Simulation summary

1. cubic platinum (Pt) in Fm3̄m, (111) coherent twin boundary, 2% biaxial tensile strain in the plane: PBEsol on r2SCAN geometries (remark: not checked against measurements) fault energy per unit area 187 mJ/m²
2. hexagonal carborundum (SiC) in P6₃mc, cubic stacking inclusion, four layers thick, on (0001), two-interface total: HSE06 on r2SCAN geometries (remark: not checked against measurements) fault energy per unit area -46.2 mJ/m²
3. Ru in P63/mmc, I1 stacking fault on (0001), under 3% tensile strain along the plane's normal, counting the work against that constant stress: LDA on r2SCAN geometries (remark: not checked against measurements) fault energy per unit area 294 mJ/m²
4. cubic tantalum monocarbide (TaC) in Fm3̄m, coherent (111) twin boundary with anions at the boundary plane: PBEsol on r2SCAN geometries (remark: not checked against measurements) fault energy per unit area 557 mJ/m²